Task: estimate the DFT-HSE06 result for a neutral vacancy on the tungsten sublattice (VW) (site 3 of 3) in W2MoN3 (#1) (supercell size: 36 atoms).
Answer: D(E) averaged from about 0.4 eV below to about 0.4 eV above E_F 0.381 states/eV per atom

Task: estimate the DFT-r2SCAN result for Ti3NbCo4Cu2 (#38).
Answer: D(E) averaged from about 0.4 eV below to about 0.4 eV above E_F 0.733 states/eV per atom, G_H 72.17 GPa, modulus of elasticity (Hill average) 190.9 GPa, ν (Hill average) 0.323, longitudinal sound velocity v_l (polycrystalline) 6.048 km s⁻¹ and aggregate shear-wave velocity V_S 3.094 km s⁻¹

Q: What does DFT-HSE06 give for a substitutional tin impurity at the chromium site (SnCr) (next to 4 Cr and 4 Ti) in TiCr2Mn (#216) (1 out of 16)?
A: The D(E) averaged from about 0.4 eV below to about 0.4 eV above E_F is 0.519 states/eV per atom.

Task: estimate the rev-vdW-DF2 result for TiRuAgAl (#119).
Answer: D(E) averaged from about 0.4 eV below to about 0.4 eV above E_F 0.778 states/eV per atom

Q: What does DFT-r2SCAN give for a substitutional platinum impurity at the gold site (PtAu) in Zr2AuAl2 (#127) (1 out of 8)?
A: The D(E) averaged from about 0.4 eV below to about 0.4 eV above E_F is 0.379 states/eV per atom.

Task: estimate the DFT-r2SCAN result for a neutral vacancy on the carbon sublattice (VC) in CrFe2GaC (#123) (supercell size: 30 atoms).
Answer: D(E) averaged from about 0.4 eV below to about 0.4 eV above E_F 0.668 states/eV per atom, spin polarization near the Fermi level -28.31 %, net magnetic moment of the simulation cell (spin only) 40.57 μB and largest local magnetic moment (spin contribution) 2.572 μB

Q: What does optPBE-vdW give for LaIn3Bi2 (#15)?
A: The D(E) averaged from about 0.4 eV below to about 0.4 eV above E_F is 0.558 states/eV per atom.

Q: What does DFT-PBEsol give for a neutral vacancy on the copper sublattice (VCu) (site 3 of 3) in AgCu7 (#65) (supercell size: 32 atoms)?
A: The D(E) averaged from about 0.4 eV below to about 0.4 eV above E_F is 0.301 states/eV per atom.